Computed values

The gold-nitrogen pair (Au_Si–N_Si) in diamond cubic silicon (Fd-3m) (charge -1, spin 1/2, about Cs symmetry, nucleus: Si with 3 Si at 2.31 to 2.35 Å and 1 Au at 2.38 Å, 2.38 Å from the atom with the most spin, mean of 2 alike) was studied in DD-PBE0 on HSE06 geometries (remark: the isotropic part lacks core polarization), where its ²⁹Si isotropic hyperfine coupling constant equals -97.6 MHz and its axial component b of the ²⁹Si hyperfine tensor (A∥ = a + 2b) equals -19.9 MHz.
Substitutional copper on the silicon site (Cu_Si) in 4H-silicon carbide (P63mc) (4H polytype, charge -2, spin 1/2, on the hexagonal site of Si, about Cs symmetry, nucleus: Si with 4 C at 1.82 to 1.90 Å, 3.08 Å from the atom with the most spin, mean of 4 alike) was studied in r2SCAN on HSE06 geometries (remark: the isotropic part lacks core polarization), where its ²⁹Si isotropic hyperfine coupling constant equals 11.9 MHz and its axial component b of the ²⁹Si hyperfine tensor (A∥ = a + 2b) equals -0.35 MHz.